Computed values

crystal & space group & system & method & remark & avg. NN distance rNN [Å] & film thickness t from the outermost nuclear positions [Å] & smallest interatomic separation [Å] \\
\hline
Ba2CdBi2(100) slab & Cmc2_1 & 5.0 Å film & HSE06 hybrid DFT & - & 3.078 & 7.538 & 2.887 \\
FeCu8(100) slab & I4/mmm & 7.6 Å film & r2SCAN meta-GGA & not the ground state & 2.478 & 6.245 & 2.463 \\